monoclinic Br2HfS2 (C2/m, monoclinic)
functional: HSE06+D3
calculated energy gap: 2.6 eV